Formula & Symmetry & Functional & Energy offset between the first and second valence bands [eV] \\
\hline
C₂₂H₂₄N₄O₈ & P1̄ & r²SCAN+rVV10 & 0.04 \\
Rb₄SiTe₄ & P4₂/nmc & r²SCAN+rVV10 & 0.00 \\
AlAgGeSe₄ & I4̄ & r²SCAN+rVV10 & 0.25 \\
C6H10N18O4 & P21/c & r²SCAN+rVV10 & 0.00 \\